We ran PBEsol on HSE06 geometries on Ir(i) in Si (charge 0, spin 1/2, about Cs symmetry, nucleus: Si with 4 Si at 2.33 to 2.53 Å and 1 Ir at 2.38 Å, 4.69 Å from the atom with the most spin) (remark: the isotropic part lacks core polarization) and found that its isotropic part of the ²⁹Si hyperfine tensor is -10.0 MHz and its ²⁹Si anisotropic HFCC A_aniso (A∥ = A_iso + 2A_aniso) is -10.9 MHz.